DFT results

Ga7BN8 in Cm, no. 8 by DFT-r2SCAN => fixed-lattice el-ph contribution to dE_g/dT at 300 K -0.30 meV/K, electron-phonon zero-point renormalization of the band gap (fixed lattice) -223 meV, fixed-lattice el-ph ΔEg(300 K) including ZPR -269 meV